Simulation summary

Al6B2N2As5P in P1, No. 1 by DFT-PBEsol (remark: doubtful: it relaxed to a cell whose proportions differ from the given one's by over 8%) → excess enthalpy over a mechanical mixture of Cm Al3BNP3 and Cm Al3BNAs3 -8.280 meV per atom